DFT results

| crystal | system | theory | remark | result |
|---|---|---|---|---|
| bare Ru(0001) | reaction C2H5O* + H2 → EtOH + H* at a full inhibitor layer of ethanol (bound by EtOH → C2H5O* + ½ H2; 5.7 per nm²), 1.57 nm² cell, gas at 10 Pa | transition-state theory on optB88-vdW//r2SCAN+rVV10 | r2SCAN+rVV10 missed its lab check on layers' densities and losses; a barrierless path may exist; a higher saddle may lie on the way | common logarithm of the rate coefficient for the reverse process (per second) at 250 °C 7.1; log10 of the reaction probability per surface collision at 250 °C -4.8 |
| clean W(110) surface | reaction C2H5S* → C2H5* + S* at a full inhibitor layer of diethyl sulfide (bound by Et2S → C2H5S* + C2H5*; 2.7 per nm²), slab cell with a surface area of 1.48 nm² | transition-state theory on rev-vdW-DF2//r2SCAN+rVV10 | r2SCAN+rVV10 missed its lab check on layers' densities and losses; the products may lie far above their lowest places | common logarithm of the rate coefficient for the reverse process (per second) at 250 °C 3.6 |